Calculated properties

The reaction Nb-O + H2S → Nb-SH + H-O of one molecule with one Nb-O bond in Nb2O5 in the amorphous state (at one 3.39 Å bond picked for a low transition state, with the attacked Nb bonded to 5 O, and the leaving O to 2 Nb at angles of 113° and 134° to the bond, with the molecule beside it, before it reacts) was studied in r2SCAN+rVV10 (remark: a learned potential made the glass; other bonds change too), where its d(Nb–O) between the attacked and leaving atoms equals 3.40 angstrom, its Nb–S distance (attacked atom to the molecule's S) equals 2.89 angstrom, its r(S_mol···H_transferred) equals 1.35 angstrom and its separation between the departing oxygen and the hydrogen being transferred equals 3.97 angstrom.